Calculated properties

At the ωB97X-D3(BJ) level, gaseous NiHBr⁺ (doublet, rearranged, cation of: bromohydridonickel) shows a net Hirshfeld charge on the Ni atom of 0.60 e, a net Hirshfeld charge on the H atom of 0.17 e, a net Hirshfeld charge on the Br atom of 0.23 e, a Hirshfeld spin population on the Ni atom of 0.98, a Hirshfeld spin population on the H atom of 0.00 and a Hirshfeld spin population on the Br atom of 0.01.

At the ωB97M-V//r²SCAN+rVV10 level, PCl3 adsorbed on Si(110), with one H on each top Si atom (1.25 nm² cell) (remark: not checked against measurements) shows an adsorption energy of the intact molecule, negative when bound of -0.36 eV.

At the r²SCAN-D4/SMD//B3LYP-D4 level, the aqueous cleavage of the Si-Si bond of Si(OSiH3)3-SiH3 (a cluster model of silicon under its native oxide) by HF (3 extra explicit H2O, [etchant] = 1 M, associative pathway) (remark: this method missed its lab check) shows a free energy of the pre-reaction complex with respect to the isolated reactants at 25 °C of 36.3 kJ mol⁻¹, a ΔG(separated reactants → TS1) for Si-F formation with 2 H transfers at 25 °C of 52.0 kJ mol⁻¹, a Gibbs free energy at 25 °C of adduct intermediate Int1 referenced to the infinitely separated reactants of 47.7 kJ mol⁻¹, a Gibbs energy change from the separated reactants to transition state 2 (Si–Si bond scission) at 25 °C of 99.3 kJ mol⁻¹, a second-intermediate free energy referenced to the free reactants (bond broken, entering group bonded to the centre, 25 °C) of 87.9 kJ mol⁻¹ and a free energy of the third activated complex (H transfer) relative to the sum of the individual reactant free energies at 25 °C of 87.2 kJ mol⁻¹.

According to rev-vdW-DF2, CH2C(O)CHC(CH)O on CO/Ru(0001) at a precoverage of 3.9 CO/nm² (slab cell with a surface area of 1.02 nm²) has a nearest surface Ru distance from adsorbate C of 2.01 Å, a nearest surface Ru distance from adsorbate O of 2.08 Å, a longest C-C bond length in the adsorbate of 1.48 Å and a longest C-O bond length in the adsorbate of 1.33 Å.

At the PW6B95-D3(BJ)//ωB97X-D3(BJ) level, an intermediate of the gas-phase reaction RuCp2 + Si(NH2)4 → Ru(NH2)Cp + Si(NH2)3(cyclo[CHCHCHCHCH]) (singlet, with both the old and the new bonds; second reactant: a molecular model of an amino group; surface modeled: silicon nitride) (remark: not checked against measurements) shows a ΔH(298 K) relative to separated reactants of 193.5 kJ mol⁻¹.

At the transition-state theory on PBEsol with r²SCAN+rVV10's prefactor level, a single Cu adatom on Cu(100) under 1.5% of biaxial tension (remark: not checked against measurements; the prefactor is assumed, and may be tenfold off) shows an exchange frequency per pathway with a surface atom at 25 °C of 0.64 s⁻¹, an exchange frequency per pathway with a surface atom at 100 °C of 240 s⁻¹, an exchange frequency per pathway with a surface atom at 250 °C of 200000 s⁻¹ and an exchange frequency per pathway with a surface atom at 400 °C of 8.4e+06 s⁻¹.

According to optB88-vdW//rev-vdW-DF2, the splitting of Si3H8* into SiH3SiH2* and SiH3* on the Mo3Si(110) surface with silicon as the outermost layer (remark: not checked against measurements; an adsorbate has partly split) has a ΔrE for separately adsorbed species of -0.89 eV.

According to r²SCAN, a Zn atom (neighbours O at 1.89, 1.92, 2.00 and 2.01 Å; nearest metal Ga at 2.73 Å; 2.33 Å from the defect) at interstitial H (charge 0; as H on metal; nearest metals Zn at 1.7 Å, Zn at 2.3 Å, Zn at 2.9 Å, Ga at 3.1 Å and In at 3.4 Å) in a-InGaZnO4 (low density, 5.24 g/cc) (remark: a learned potential made the glass; this form is never the stable one in HSE06) has a s-orbital spin population in the atom's PAW sphere of -0.003 electrons, a p contribution to the atom's net spin in its projector augmented-wave (PAW) sphere of -0.003 electrons and an atomic d spin population ρd within the PAW radius of 0.006 electrons.

At the PBE0-D4//rev-vdW-DF2 level, the sublimation 1/2 In2(NMe2)4(Me)2(s) → InC5H15N2(g) (molecular crystal, P21/c, Z = 4 per primitive cell, hypothetical packing taken from the Ga analogue, ordered model of a disordered structure) (remark: the same calculation in rev-vdW-DF2 missed its lab check on differences between like compounds; the real compound may be bridged, and far less volatile) shows a sublimation energy at 0 K without ZPE of 147.3 kJ mol⁻¹ and an enthalpy of sublimation at 298 K, estimated as the static sublimation energy minus 2RT of 142.3 kJ mol⁻¹.

According to r²SCAN-D4//PBE0-D3(BJ), the gas-phase reaction MoCl(NH2)4 → Mo(NH2)4 + Cl has an enthalpy of bond dissociation at 298 K of 370.1 kJ mol⁻¹.

At the r²SCAN with HSE06 band edges level, Mo in an interstitial position in w-InN (remark: a lower state may be missing; the guest may have taken a host atom's site; a further charge may be stable; this method missed its lab check) shows an upper limit of the stable charge-state range of 6 e.

At the HSE level, As substituting for O in orthorhombic zirconium oxide (ZrO2) (Pca21) (at the 4a Wyckoff position with 3 Zr + 1 O neighbours, average distance 2.23 Å) (remark: an unsure finite-size correction; the host's gap may be too narrow; not checked against measurements) shows a (+5/+3) defect level above the top of the valence band of 2.46 eV and a (+5/+3) defect level below the bottom of the conduction band of 3.07 eV.

According to transition-state theory on rev-vdW-DF2//r²SCAN+rVV10, the reaction O-H* + Mo(C6H6)2 → O-Mo(C6H6)(C6H6·H)* at a full inhibitor layer of (dimethylamino)trimethylsilane (bound by SiMe3(NMe2) + H* → SiC3H9* + C2H7N; 2.8 per nm²) on a-SiO2 (4.1 OH/nm²) (10 Pa gas pressure, 1.45 nm² cell) (remark: not checked against measurements; a spectator ligand has slipped on or left its metal; a structure isn't fully relaxed; one patch of a glass that a learned potential made; the slab has a lower form; with estimated vibrations) has a log10 of the gross forward rate per site in s⁻¹ at 250 °C, not corrected for the reverse reaction of -28.6.

At the r²SCAN + harmonic transition-state theory level, regular gallium-oxygen bond near the interface of amorphous Al2O3 on amorphous InGaZnO4 (2.3 Å into the amorphous InGaZnO4 from interface 1, total charge 0, reaction: among the atoms of Ga-O + H2, a step that breaks Ga-O, In-O, In-O, In-O, Zn-O, Zn-O, Zn-O, O-Al and H-H and forms In-O, In-O, Zn-O, Zn-H, Zn-O, O-H and O-Al) (remark: one path at one site in one model; a more direct path may be much lower; may include a change elsewhere in the stack; only H's modes are counted; no tunnelling; not checked against measurements) shows a H/D KIE for the forward step at 125 °C of 2.8, a H/D KIE for the forward step at 400 °C of 2.3, a reverse-rate isotope ratio, H over D, at T = 125 °C of 3.1 and a reverse-rate isotope ratio, H over D, at T = 400 °C of 2.1.

According to ωB97X-D3(BJ), gaseous Fe(C2H4)(CO)3⁺ (quartet, cation of: tricarbonyl(ethylene)iron) (remark: a ground state's spin is unsure) has a net Hirshfeld charge on the Fe atom of 0.18 e, a Hirshfeld fragment charge q(C2H4) of 0.26 e, a least positive Hirshfeld partial charge among the CO ligands of 0.18 e, a most positive stockholder (Hirshfeld) charge on a single carbon monoxide ligand of 0.20 e, a Hirshfeld spin population on the Fe atom of 2.77 and a Hirshfeld spin population on the ethylene ligand of 0.07.

At the r²SCAN on r²SCAN+rVV10 geometries level, intact adsorbed XeF2 on a-HfO2 (6.7 OH/nm²) (adsorption density 0.84 nm⁻²) (remark: one small patch, and a learned potential made the glass; at best metastable, as a reacted form is lower) shows an adsorbate-induced VL shift vs. the surface before adsorption of -0.19 eV.

At the r²SCAN level, the polar Pca2₁ phase of HfO2 with 6.25 cat.% La and F on 3.12% of anion sites (stress-free, single Hf30La2O62F2 special quasirandom structure, collective polarization reversal through the nonpolar tetragonal intermediate) (remark: the same calculation in r2SCAN+rVV10 missed its lab check; the tetragonal structure is distorted; real films switch at far lower fields) shows a forward-switching intrinsic Ec, from the steepest gradient of the energy–polarization path of 15.7 MV/cm and a backward intrinsic coercive field (maximum-slope estimate from the switching path) of 13.5 MV/cm.

At the PBEsol (partly with r²SCAN force constants) + T-matrix and Boltzmann transport level, interstitial H in zinc-blende AlAs (F-43m) (charge -1, no free-carrier scattering) (remark: the same calculation in r2SCAN missed its lab check on dopants that give free carriers; the defect's scattering is probably a little low) shows a kL (300 K, defect conc. 1e17 cm⁻³) of 70.4 W/m·K, a lattice thermal conductivity at 300 K for a defect concentration of 1 × 10¹⁸ cm⁻³ of 68.9 W/m·K, a lattice thermal conductivity at 300 K for a defect concentration of 1 × 10¹⁹ cm⁻³ of 58.6 W/m·K, a kph (300 K, defect conc. 1e20 cm⁻³) of 32.1 W/m·K and a κph (T = 300 K, n_def = 1 × 10²¹ cm⁻³) of 12.6 W/m·K.

At the ωB97M-V//ωB97X-D3(BJ) level, SnH2(CO)(g) dissociating to SnH2(g) and CO(g) (remark: not checked against measurements) shows a bond cleavage energy at 0 K of 0.38 eV.

According to PBEsol + Boltzmann transport with a constant relaxation time, tetragonal palladium mercury selenide (Pd5HgSe) (P4/mmm) (r2SCAN lattice parameters and atomic positions) (remark: the same calculation in r2SCAN missed its lab check on Hall coefficients for a constant mean free path; a component's sign depends on the scattering that is assumed) has an ordinary low-field Hall coefficient RH for B ∥ a at 295 K (negative for electrons) of 5.70 ×10⁻¹⁰ m³/C, an ordinary weak-field Hall coefficient at 295 K with the field along the c axis (negative for electron-like carriers) of 1.11 ×10⁻¹⁰ m³/C and an ordinary RH at 295 K (low-field limit, directional average, negative if electron-like) of 4.17 ×10⁻¹⁰ m³/C.

At the PBE0-D3(BJ)//ωB97X-D3(BJ) level, the dipolar dissociation (DD) channel e⁻ + InHCl → Cl⁻ + [InH]⁺ + e⁻ (gas phase) (remark: not checked against measurements) shows a 0 K thermochemical threshold energy of 7.18 eV.

At the PBE0-D3(BJ) level, the gas-phase reaction [Mo(NMe2)4]2 → 2 Mo(NMe2)4 (remark: not checked against measurements; the dimer is a loose pair) shows an enthalpy of dissociation at 298 K of 22.8 kJ mol⁻¹ and a reaction entropy ΔSr (298 K, 1 bar) of 160 J/(mol K).

According to r²SCAN ΔSCF on r²SCAN+rVV10 geometries, a C atom (bonded to 3 H and C) of intact adsorbed EtSH on clean (110) surface of InP (adsorption density 0.68 nm⁻²) (remark: not checked against measurements) has a C 1s CLS (reference: C bonded to 3 H and C in gas-phase C2H5SH) of -0.62 eV, an initial-state part of the C 1s shift (relative to C bonded to 3 H and C in gaseous EtSH) of 0.75 eV and a final-state (screening) part of the C 1s shift (relative to C bonded to 3 H and C in gaseous EtSH) of -1.37 eV.

At the RPBE level, F at the coincidence interface of Cu(111) with Ta-terminated WC-type TaN(0001) (one solute atom per 0.66 nm², matched at 4:3 surface cells, rotated by 30°, TaN strained by -0.6% and -0.6%) (remark: the same calculation in r2SCAN missed its lab check; an idealized interface, with no sites tried inside the TaN; the two sides sheared, so it depends on the coverage; the conductor would break within itself first) shows a free-surface minus interface segregation energy per solute atom (Rice-Wang, negative = embrittling), with the solute on the Cu fracture surface of -1.44 eV.